DFT results

| formula | symmetry | case | functional | remark | energy of formation [eV] |
|---|---|---|---|---|---|
| ScInN2 | Pmmm | neutral In vacancy (site 1 of 2), 24-atom cell, from the pure elements | DFT (PBEsol) | doubtful | 4.66 |
| TiNbNi | #46 | V_{Ni}^0 center, 24-atom simulation cell, with respect to the elemental phases | HSE06 hybrid DFT | doubtful: it includes the strain energy of another functional's geometry | 2.28 |
| La6Rh2CoPt | #146 | Co_{Rh}^0 center (next to 6 La and 1 Pt), 30-atom simulation cell, with respect to the elemental phases | PET-OMat-S (machine-learned potential) | - | 1.42 |
| Cd2Zn5S6Se | #160 | Zn_{Cd}^0 center (next to 4 S), 42-atom simulation cell, with respect to the elemental phases | SG4 | - | -0.53 |
| Sr2Cu4GaSn3 | P-4m2 | neutral Cu vacancy (site 1 of 3), 30-atom cell, from the pure elements | r2SCAN meta-GGA | - | 0.54 |
| RhAg3Zn4 | P4/mmm | neutral Zn-on-Ag antisite (14-fold site), 32-atom cell, from the pure elements | WC | doubtful: it includes the strain energy of another functional's geometry | 0.09 |
| ordered In0.25Al0.75As | #115 | V_{As}^0 center (site 5 of 5), 32-atom simulation cell, with respect to the elemental phases | r2SCAN+D3(BJ)-ATM | doubtful: it includes the strain energy of another functional's geometry | 4.39 |
| Hf2SnSe6 | #12 | V_{Se}^0 center (next to 3 Hf), 27-atom simulation cell, with respect to the elemental phases | optB88-vdW | - | 2.29 |
| TbNi4Au | #216 | Ni_{Au}^0 center, 24-atom simulation cell, with respect to the elemental phases | r2SCAN meta-GGA | - | 1.11 |
| CuI2O6 | P21/m | neutral O vacancy (site 3 of 4), 36-atom cell, from the pure elements | HSE06+D3(BJ) | doubtful: it includes the strain energy of another functional's geometry | 1.95 |
| SnGeSi14 | Cm | neutral Si vacancy (site 13 of 14), 48-atom cell, from the pure elements | HSE06 hybrid DFT | doubtful: it includes the strain energy of another functional's geometry | 4.00 |
| HfNi6Sb | #123 | V_{Sb}^0 center, 32-atom simulation cell, with respect to the elemental phases | r2SCAN meta-GGA | - | 2.37 |
| Ti2CN | #2 | N_{C}^0 center (site 1 of 2), 24-atom simulation cell, with respect to the elemental phases | DFT-LDA | doubtful: it includes the strain energy of another functional's geometry | -2.49 |
| Pb2Sn3HgTe6 | P-1 | neutral Te vacancy (next to 2 Hg, 1 Pb and 3 Sn), 36-atom cell, from the pure elements | HSE06 hybrid DFT | doubtful: it includes the strain energy of another functional's geometry | 0.43 |
| SrLa3Au4 | P4/mmm | neutral La vacancy (site 3 of 3), 32-atom cell, from the pure elements | r2SCAN+SOC | - | 1.86 |
| ZrNi4Cu | F-43m | neutral Cu-on-Zr antisite, 24-atom cell, from the pure elements | HSE06 hybrid DFT | doubtful: it includes the strain energy of another functional's geometry | 4.23 |